Al6Re (Cmcm), 0.2 atomic percent excess aluminum by RPBE + transition-state theory with r2SCAN vibrations (remark: the same calculation in r2SCAN missed its lab check on diffusion in compounds; a lower path may exist; may depend on the cell's size) => local Arrhenius slope −kB ∂ln D/∂(1/T) at 300 °C for net-transport, non-tracer D of whole formula units along c 3.57 eV, common logarithm of the c-axis net-transport diffusivity (not the tracer value) of whole formula units in cm²/s at 100 °C -50.0, common logarithm of the c-axis net-transport diffusivity (not the tracer value) of whole formula units in cm²/s at 300 °C -33.2, common logarithm of the c-axis net-transport diffusivity (not the tracer value) of whole formula units in cm²/s at 400 °C -28.5